We ran HSE06 ΔSCF on r2SCAN geometries on an O atom (neighbours Zn at 2.05 Å (which has 4 O), In at 2.13 Å (5 O), In at 2.14 Å (5 O), In at 2.24 Å (5 O)) in amorphous InGaZnO4 (cooled at 270 K/ps) (defect-free, quenched sample 8) (remark: not checked against measurements; a learned potential made the glass) and found that its XPS chemical shift ΔE_b of the O 1s level relative to its mean in the defect-free film is 0.79 eV.